First-principles data

According to DFT-r2SCAN, Ti replacing Al next to Y replacing Al (TiAl–YAl) in alpha-Al<sub>2</sub>O<sub>3</sub> has a transition level above valence band (+2/+1) of -0.42 eV, a transition level above valence band (+1/0) of 3.73 eV, a transition level above valence band (0/-1) of 5.27 eV and a transition level above valence band (-1/-2) of 7.05 eV.

At the r²SCAN+U level, a neutral O-site vacancy (VO) in K<sub>2</sub>FeP<sub>2</sub>O<sub>7</sub> (P-42<sub>1</sub>m) (site 4e at 0.36 0.86 0.77, O-rich) shows a change of net moment of 0.0 μB.